Simulation summary

Crystal  Case  Method  Remark  Length of the new O-H bond in the product [Å]
α-cristobalite SiO2(101) slab terminated by 4.9 single Si–OH groups per nm² of surface  etch step (*O)HfF3 + H2O(g) → *OH + HfF3(OH)(g) (H2O breaking the last Hf-O back bond; once the site has reacted with 2 HF; Hf in place of the reacting Si atom; the site also has a dative bond to *OH), 1.63 nm² supercell  r²SCAN+rVV10  the reference surface relaxed to a lower form  0.98